Compound, Space group, Method, Result
K5BiO5, C2/m, r2SCAN, density 3.89 g/cm³; cohesive energy 3.22 eV/atom
KFe₄O₇, P312, r2SCAN+U, density 3.95 g/cm³; energy above competing phases 27 meV/atom; states at Fermi level 0.28 per eV per atom
MnVMoO₆, Pc, r2SCAN, density 5.29 g/cm³; energy above competing phases 42 meV/atom; cohesive energy 5.67 eV/atom; states at Fermi level 0.04 per eV per atom
Li3Cr2O5, P1, r2SCAN+U, density 4.04 g/cm³; energy above competing phases 27 meV/atom
Rb₂CoO₃, C2/m, r2SCAN+U, density 4.02 g/cm³; energy above competing phases 44 meV/atom
UTc₂Si₂, I4/mmm, r2SCAN, density 9.56 g/cm³; energy above competing phases 28 meV/atom; cohesive energy 6.03 eV/atom; states at Fermi level 0.73 per eV per atom
CsCa3I6, P-1, r2SCAN+rVV10, density 3.93 g/cm³; energy above competing phases 80 meV/atom; cohesive energy 3.28 eV/atom
MnOF₂·2H₂O, C2/m, r2SCAN+rVV10, density 2.97 g/cm³; energy above competing phases 62 meV/atom; cohesive energy 3.90 eV/atom